Calculated properties

According to hybrid DFT (HSE06), O vacancy with added S near the amorphous HfO2/amorphous InGaZnO4 interface (a-InGaZnO4 side of interface 1, d = 0.8 Å) (remark: one site in one model; the passivant doesn't stay bonded at the defect; this method missed its lab check) has an isotropic S-33 hyperfine coupling constant of the atom with the largest spin density, charge state +5 of 49.2 MHz.
At the HSE06+D3(BJ) level, S_O near the a-HfO2/monolayer MoS2 interface (distance to interface 1 = 1.2 Å, in a-HfO2, Hf coordination number 3) (remark: one site in one model; this method missed its lab check) shows an isotropic S-33 hyperfine coupling constant of the atom with the largest spin density, charge state +1 of 37.1 MHz.